Simulation summary

scalar-relativistic r2SCAN run on isolated neutral Sr–Cs atom pair, lowest electronic state identified finished: energy of the next electron configuration found above the lowest (1.2 Å apart) = 0.06 eV, energy of the next electron configuration found above the lowest (1.3 Å apart) = 0.17 eV, energy of the next electron configuration found above the lowest (1.4 Å apart) = 0.74 eV, energy of the next electron configuration found above the lowest (1.5 Å apart) = 0.19 eV, energy of the next electron configuration found above the lowest (1.6 Å apart) = 0.31 eV, energy of the next electron configuration found above the lowest (1.8 Å apart) = 0.18 eV
scalar-relativistic r2SCAN run on an isolated pair of neutral Ru and Pt atoms, lowest electronic state found finished: energy of the next electron configuration found above the lowest (0.9 Å apart) = 0.45 eV, energy of the next electron configuration found above the lowest (1 Å apart) = 0.15 eV, energy of the next electron configuration found above the lowest (1.1 Å apart) = 0.19 eV, energy of the next electron configuration found above the lowest (1.2 Å apart) = 0.55 eV, energy of the next electron configuration found above the lowest (1.3 Å apart) = 0.26 eV, energy of the next electron configuration found above the lowest (1.4 Å apart) = 0.24 eV
scalar-relativistic r2SCAN run on an isolated pair of neutral V and Tl atoms, lowest electronic state found finished: energy of the next electron configuration found above the lowest (0.4 Å apart) = 0.58 eV, energy of the next electron configuration found above the lowest (0.45 Å apart) = 0.39 eV, energy of the next electron configuration found above the lowest (0.5 Å apart) = 0.32 eV, energy of the next electron configuration found above the lowest (0.8 Å apart) = 0.45 eV, energy of the next electron configuration found above the lowest (0.9 Å apart) = 0.24 eV, energy of the next electron configuration found above the lowest (1 Å apart) = 0.01 eV
scalar-relativistic r2SCAN run on an isolated pair of neutral Fe and Mo atoms, lowest electronic state found finished: energy of the next electron configuration found above the lowest (0.5 Å apart) = 0.19 eV, energy of the next electron configuration found above the lowest (0.6 Å apart) = 0.45 eV, energy of the next electron configuration found above the lowest (0.7 Å apart) = 0.09 eV, energy of the next electron configuration found above the lowest (0.8 Å apart) = 0.40 eV, energy of the next electron configuration found above the lowest (0.9 Å apart) = 0.22 eV, energy of the next electron configuration found above the lowest (1.1 Å apart) = 0.02 eV
scalar-relativistic r2SCAN run on isolated neutral Nb–Ru atom pair, lowest electronic state identified finished: energy of the next electron configuration found above the lowest (0.7 Å apart) = 0.43 eV, energy of the next electron configuration found above the lowest (0.8 Å apart) = 0.38 eV, energy of the next electron configuration found above the lowest (0.9 Å apart) = 0.30 eV, energy of the next electron configuration found above the lowest (1 Å apart) = 0.24 eV, energy of the next electron configuration found above the lowest (1.1 Å apart) = 0.16 eV, energy of the next electron configuration found above the lowest (1.2 Å apart) = 0.05 eV
scalar-relativistic r2SCAN run on an isolated pair of neutral Fe and Pd atoms, lowest electronic state found finished: energy of the next electron configuration found above the lowest (1.4 Å apart) = 0.43 eV, energy of the next electron configuration found above the lowest (1.5 Å apart) = 0.92 eV, energy of the next electron configuration found above the lowest (1.6 Å apart) = 0.88 eV, energy of the next electron configuration found above the lowest (1.8 Å apart) = 0.74 eV, energy of the next electron configuration found above the lowest (2 Å apart) = 0.50 eV
scalar-relativistic r2SCAN run on isolated neutral F–Xe atom pair, lowest electronic state identified finished: energy of the next electron configuration found above the lowest (0.3 Å apart) = 0.57 eV, energy of the next electron configuration found above the lowest (0.4 Å apart) = 0.01 eV, energy of the next electron configuration found above the lowest (0.45 Å apart) = 0.03 eV, energy of the next electron configuration found above the lowest (0.5 Å apart) = 0.34 eV
scalar-relativistic r2SCAN run on isolated neutral Sb–Cs atom pair, lowest electronic state identified finished: energy of the next electron configuration found above the lowest (2.6 Å apart) = 0.10 eV, energy of the next electron configuration found above the lowest (2.8 Å apart) = 0.57 eV, energy of the next electron configuration found above the lowest (3 Å apart) = 0.24 eV
scalar-relativistic r2SCAN run on isolated neutral Ar–Sn atom pair, lowest electronic state identified finished: energy of the next electron configuration found above the lowest (0.45 Å apart) = 0.64 eV, energy of the next electron configuration found above the lowest (0.5 Å apart) = 0.59 eV, energy of the next electron configuration found above the lowest (0.6 Å apart) = 0.03 eV, energy of the next electron configuration found above the lowest (0.7 Å apart) = 0.93 eV, energy of the next electron configuration found above the lowest (2.8 Å apart) = 0.76 eV, energy of the next electron configuration found above the lowest (3 Å apart) = 0.50 eV
scalar-relativistic r2SCAN run on isolated neutral V–Pt atom pair, lowest electronic state identified finished: energy of the next electron configuration found above the lowest (0.35 Å apart) = 0.73 eV, energy of the next electron configuration found above the lowest (0.45 Å apart) = 0.28 eV, energy of the next electron configuration found above the lowest (0.5 Å apart) = 0.51 eV, energy of the next electron configuration found above the lowest (0.7 Å apart) = 0.62 eV, energy of the next electron configuration found above the lowest (0.9 Å apart) = 0.10 eV, energy of the next electron configuration found above the lowest (1 Å apart) = 0.10 eV
scalar-relativistic r2SCAN run on isolated neutral As–Ta atom pair, lowest electronic state identified finished: energy of the next electron configuration found above the lowest (1.5 Å apart) = 0.13 eV, energy of the next electron configuration found above the lowest (1.6 Å apart) = 0.01 eV, energy of the next electron configuration found above the lowest (1.8 Å apart) = 0.05 eV, energy of the next electron configuration found above the lowest (2 Å apart) = 0.01 eV, energy of the next electron configuration found above the lowest (2.2 Å apart) = 0.05 eV
scalar-relativistic r2SCAN run on isolated neutral Na–Sr atom pair, lowest electronic state identified finished: energy of the next electron configuration found above the lowest (1.1 Å apart) = 0.43 eV, energy of the next electron configuration found above the lowest (1.2 Å apart) = 0.25 eV, energy of the next electron configuration found above the lowest (1.3 Å apart) = 0.09 eV, energy of the next electron configuration found above the lowest (1.4 Å apart) = 0.08 eV, energy of the next electron configuration found above the lowest (1.5 Å apart) = 0.16 eV, energy of the next electron configuration found above the lowest (1.6 Å apart) = 0.25 eV